Within DFT (r2SCAN), LiCa3SbO6 (R-3c) is found to have a field gradient Vzz (O) of 6.22 ×10²¹ V/m², a field gradient's asymmetry (O) of 0.15, a quadrupole coupling size (O) of 3.85 MHz and a highest NQR line (O) of 1.15 MHz.

Within DFT (r2SCAN), CoMo₁₂Si₃ (Pmmm, orthorhombic) is found to have a field gradient Vzz (Co) of -3.07 ×10²¹ V/m², a field gradient's asymmetry (Co) of 0.75, a quadrupole coupling size (Co) of 31.1 MHz and a highest NQR line (Co) of 6.28 MHz.

BiBr₄Gd₃O₄ (Amm2, orthorhombic) was studied in r²SCAN+rVV10, where its field gradient Vzz (Bi) equals -19.6 ×10²¹ V/m², its field gradient's asymmetry (Bi) equals 0.09, its quadrupole coupling size (Bi) equals 201 MHz and its highest NQR line (Bi) equals 33.4 MHz.

CoCrMo (Imma, orthorhombic) was studied in DFT (r2SCAN), where its field gradient Vzz (Mo) equals 0.61 ×10²¹ V/m², its field gradient's asymmetry (Mo) equals 0.05, its quadrupole coupling size (Mo) equals 0.322 MHz, its highest NQR line (Mo) equals 0.097 MHz, its field gradient Vzz (Cr) equals -1.87 ×10²¹ V/m² and its field gradient's asymmetry (Cr) equals 0.42.

Within DFT (r2SCAN), FeRuTaTi (P4mm, tetragonal) is found to have a field gradient Vzz (Ti) of -0.22 ×10²¹ V/m², a field gradient's asymmetry (Ti) of 0.00, a quadrupole coupling size (Ti) of 1.33 MHz, a highest NQR line (Ti) of 0.286 MHz, a field gradient Vzz (Ta) of 3.15 ×10²¹ V/m² and a field gradient's asymmetry (Ta) of 0.00.

Within DFT (r2SCAN), AlPd₂SrZn (I-4m2, tetragonal) is found to have a field gradient Vzz (Sr) of 4.07 ×10²¹ V/m², a field gradient's asymmetry (Sr) of 0.00, a quadrupole coupling size (Sr) of 30.0 MHz, a highest NQR line (Sr) of 5.01 MHz, a field gradient Vzz (Pd) of -4.63 ×10²¹ V/m² and a field gradient's asymmetry (Pd) of 0.04.

Within DFT (r2SCAN), FNa₃O₄Se (P-43m, cubic) is found to have a field gradient Vzz (Na) of -0.20 ×10²¹ V/m², a field gradient's asymmetry (Na) of 0.00, a quadrupole coupling size (Na) of 0.502 MHz, a highest NQR line (Na) of 0.251 MHz, a field gradient Vzz (Se) of 0.00 ×10²¹ V/m² and a field gradient Vzz (O) of 16.5 ×10²¹ V/m².

Ca₂Cu₂Pd (Immm, orthorhombic) was studied in DFT (r2SCAN), where its field gradient Vzz (Ca) equals -1.63 ×10²¹ V/m², its field gradient's asymmetry (Ca) equals 0.21, its quadrupole coupling size (Ca) equals 1.60 MHz, its highest NQR line (Ca) equals 0.342 MHz, its field gradient Vzz (Pd) equals -10.1 ×10²¹ V/m² and its field gradient's asymmetry (Pd) equals 0.06.

Within r²SCAN+rVV10, Nb₂Se₄TaTe₂ (P3m1, trigonal) is found to have a field gradient Vzz (Ta) of -19.9 ×10²¹ V/m², a field gradient's asymmetry (Ta) of 0.00, a quadrupole coupling size (Ta) of 1524 MHz and a highest NQR line (Ta) of 327 MHz.

NaO₃RbRu (C2/c, monoclinic) was studied in DFT (r2SCAN), where its field gradient Vzz (Rb) equals 5.57 ×10²¹ V/m², its field gradient's asymmetry (Rb) equals 0.66, its quadrupole coupling size (Rb) equals 18.0 MHz, its highest NQR line (Rb) equals 9.61 MHz, its field gradient Vzz (Na) equals 0.54 ×10²¹ V/m² and its field gradient's asymmetry (Na) equals 0.88.

Within DFT (r2SCAN), MnPd₆Sn (P4/mmm, tetragonal) is found to have a field gradient Vzz (Mn) of 0.19 ×10²¹ V/m², a field gradient's asymmetry (Mn) of 0.00, a quadrupole coupling size (Mn) of 1.52 MHz, a highest NQR line (Mn) of 0.455 MHz, a field gradient Vzz (Sn) of -0.95 ×10²¹ V/m² and a field gradient's asymmetry (Sn) of 0.00.

Within DFT (r2SCAN), AsBiLaPd₂ (P4/nmm, tetragonal) is found to have a field gradient Vzz (La) of -4.68 ×10²¹ V/m², a field gradient's asymmetry (La) of 0.00, a quadrupole coupling size (La) of 23.3 MHz, a highest NQR line (La) of 5.00 MHz, a field gradient Vzz (Bi) of 9.11 ×10²¹ V/m² and a field gradient's asymmetry (Bi) of 0.00.